First-principles data

When orthorhombic F4 Ra4 Se1 Te1 (Cmmm) is calculated with PET-MAD-S 1.6 (machine-learned potential), the formation energy is -3.21 eV per atom. We ran MGGAC on MgHg3S4 (P-43m) and found that its mean electron effective mass is 0.16 electron masses. We ran r²SCAN+SOC on cubic Cu2P (copper phosphide) (Fm-3m) and found that its density of states within about 0.4 eV of the Fermi level is 0.389 states/eV per atom. We ran PBEsol on Sr2TiPbO6 (Fm-3m) (remark: doubtful) and found that its hole mass (harmonic mean over directions) is 1.134 m_e. When tetragonal Nb-Mo-Ru compound NbMoRu (P4/nmm) is calculated with LDA, the volume is 15.4 Å³ per atom. When cubic Y-Sc-Ir-Ni compound YScIrNi (F-43m) is calculated with SCAN, the density of states within about 0.2 eV of the Fermi level is 0.524 states/eV per atom and the mean Fermi velocity is 6.036 10⁵ m/s. When trigonal Cd5HgTe6 (cadmium mercury telluride) (P31m) is calculated with Stillinger-Weber (force field), the volume is 33.9 Å³ per atom. When hexagonal Ga4 N1 P3 (P63mc) is calculated with r2SCAN, the volume is 17.7 Å³ per atom. When trigonal Ni-Cu-Al compound Ni2CuAl3 (P-3m1) is calculated with SCAN (remark: doubtful: it includes the strain energy of another functional's geometry), the formation energy is -0.65 eV per atom. When GaAlP2 (R3m) is calculated with AM05, the formation energy is -0.47 eV per atom. We ran sX-LDA on PbCd2SSe2 (P3m1) and found that its theoretical smallest direct gap is 1.305 eV. We ran HSE06 on cubic Zr-Cu-Au-Zn compound ZrCuAuZn (F-43m) and found that its density of states within about 0.2 eV of the Fermi level is 0.268 states/eV per atom and its mean Fermi velocity is 6.084 10⁵ m/s. We ran PBEsol on Ga3P2As (Pmn21) and found that its formation energy is -0.37 eV per atom. When trigonal CdZn2S3 (cadmium zinc sulfide) (P3m1) is calculated with GLLB-SC, the hole mass (harmonic mean over directions) is 0.487 m_e. We ran SG4 on SrSiO3 (Pm-3m) (at 15 GPa) and found that its lowest optical phonon at the zone centre (negative if imaginary) is 276.8 cm⁻¹, its mean electronic relative permittivity is 3.926, its long-wavelength refractive index (mean over directions) is 1.981 and its birefringence (extraordinary less ordinary index) is 0.000. In the lab, SrSiO3 (monoclinic) at ambient pressure shows a refractive index of 1.637 (at 589 nm, larger of two listed indices). We ran r²SCAN+D3(BJ) on hexagonal lead(IV) sulfide (PbS2) (P63mc) and found that its volume is 24.2 Å³ per atom. We ran LDA on hexagonal ordered Hf1.5Zr0.5CN (P-6m2) and found that its formation energy is -1.61 eV per atom. We ran MS-PBEl on tetragonal Zn-Sn-Bi compound ZnSnBi2 (I-42d) and found that its density of states within about 0.2 eV of the Fermi level is 0.105 states/eV per atom. When tetragonal Ti-Ni compound Ti5Ni3 (P4/mmm) is calculated with r2SCAN (remark: without LO-TO splitting), the highest zone-center phonon frequency is 306 cm⁻¹. We ran r2SCAN on β1-Cu3Al (Fm-3m) (ε_[111] = +1.5%, uniaxial) and found that its lattice constant a is 5.801 Å, its density is 7.406 g/cm³, its mean distance to the nearest neighbour is 2.502 Å, its shortest distance from Cu to its first shell of neighbours is 2.502 Å, its longest distance from Cu to its first shell of neighbours is 2.542 Å and its mean transverse strain is -0.270 %. Experimentally, unstrained Cu3Al (β1, Fm-3m) has a = 5.84 Å (unstable phase, about 300 C). When rhombohedral iron(III) oxide (Fe2O3) (R-3c) is calculated with r2SCAN, the net magnetic moment is 0.40 μB per atom. In the lab, Fe2O3 (R-3c) shows a saturation moment per atom of 0.002 μB (α (hematite), in a saturating field, along perpendicular to [111], weak ferromagnetic moment of canted antiferromagnet). When monoclinic As1 B2 Ga2 N2 Sb1 (Cm) is calculated with PBEsol, the bulk modulus is 125 GPa. When MgRh2B2 (I4/mmm) is calculated with PBEsol, the lowest optical phonon at the zone centre (negative if imaginary) is 166.1 cm⁻¹, the resistivity from phonons at 300 K (in the basal plane) is 12.36 μΩ cm, the resistivity from phonons at 300 K (along c) is 22.75 μΩ cm, the electron-phonon coupling constant λ is 0.198 and the electrons' mean free path at 300 K is 20.51 nm. When monoclinic NaTlS5 (sodium thallium sulfide) (Cm) is calculated with PBEsol, the volume is 23.6 Å³ per atom.